Calculated properties

Crystal  System  Method  Remark  Result
clean (110) surface of RuAl  surface Al atom (bonded to 6 Ru and 2 Al, and to 2 F of the adsorbate; 0.2 Å above the adsorbate-free surface's top heavy atom) beside reacted SF6 (split into F3S (on Ru), 2 × F (on Al and Ru) and F (on Al)), adsorption density 1.00 nm⁻²  RPBE ΔSCF on r2SCAN+rVV10 geometries  its lab check passed, but had no case like this; its calibration, in a metal, may not carry over; other products may be lower  binding energy E_b of the aluminum 2p3/2 level with respect to the Fermi energy after calibration to one experimental line 73.06 eV
pristine (0001) facet of α-phase Al₂O₃  surface Al atom (bonded to 3 O, and to N of the adsorbate; 0.4 Å above the adsorbate-free surface's top heavy atom) beside reacted trisilylamine (split into H8NSi3 (on Al and O) and H (on Al)), adsorption density 0.73 nm⁻²  PBEsol ΔSCF on r2SCAN+rVV10 geometries  its lab check passed, but had no case like this; its calibration, in a metal, may not carry over; other products may be lower  Al 2p3/2 BE (vs. E_vac of the adsorbate-free surface, one-point calibration to experiment) 78.39 eV
clean Al(111) surface  surface Al atom (bonded to 9 Al, and to O of the adsorbate; 0.3 Å above the adsorbate-free surface's top heavy atom) beside intact adsorbed EtOH, adsorption density 0.91 nm⁻²  RPBE ΔSCF on r2SCAN+rVV10 geometries  its lab check passed, but had no case like this  binding energy E_b of the aluminum 2p3/2 level with respect to the Fermi energy after calibration to one experimental line 73.21 eV; E_B(Al 2p3/2) − E_B(substrate Al 2p3/2) 0.57 eV
clean (110) surface of NiAl  surface Al atom (bonded to 6 Ni and 2 Al, and to F of the adsorbate; 0.3 Å above the adsorbate-free surface's top heavy atom) beside adsorbed atomic F, adsorption density 1.08 nm⁻²  PBEsol ΔSCF on r2SCAN+rVV10 geometries  its lab check passed, but had no case like this; its calibration, in a metal, may not carry over  binding energy E_b of the aluminum 2p3/2 level with respect to the Fermi energy after calibration to one experimental line 72.61 eV
SiO₂ (amorphous, Si-CH₃ coverage 4.1 nm⁻²)  Al atom (in C2H6Al; bonded to 2 C, and to O of the surface) of reacted AlMe3 (split into C2H6Al (on O) and CH3 (on Si)), adsorption density 0.69 nm⁻²  PBEsol ΔSCF on r2SCAN+rVV10 geometries  its lab check passed, but had no case like this; one small patch, and a learned potential made the glass; its calibration, in a metal, may not carry over; other products may be lower  Al 2p3/2 BE (vs. E_vac of the adsorbate-free surface, one-point calibration to experiment) 79.11 eV
clean (101̄0) surface of AlN  Al atom (bonded to 2 C and Cl, and to N of the surface) of intact adsorbed AlMe2Cl, adsorption density 1.08 nm⁻²  HSE06 ΔSCF on r2SCAN+rVV10 geometries  its lab check passed, but had no case like this; its calibration, in a metal, may not carry over; at best metastable, as a reacted form is lower  Al 2p3/2 BE (vs. E_vac of the adsorbate-free surface, one-point calibration to experiment) 79.52 eV
bare Si(100) slab with p(2×2) dimer buckling  Al atom (in CH3AlCl; bonded to C and Cl, and to 2 Si of the surface) of reacted AlMe2Cl (split into CH3AlCl (on Si) and CH3 (on Si)), adsorption density 0.85 nm⁻²  PBEsol ΔSCF on r2SCAN+rVV10 geometries  its lab check passed, but had no case like this; its calibration, in a metal, may not carry over; other products may be lower  Al 2p3/2 BE (vs. E_vac of the adsorbate-free surface, one-point calibration to experiment) 77.80 eV